DFT results

| formula | space group | case | method | mean distance from N to 3 Ga neighbours (for the defect's N, 64-site cell, one k-point) [Å] |
|---|---|---|---|---|
| zinc-blende GaAs | F-43m | As on Ga's site next to N on As's site, charge 0, C3v symmetry | HSE06 at r2SCAN's lattice | 1.918 |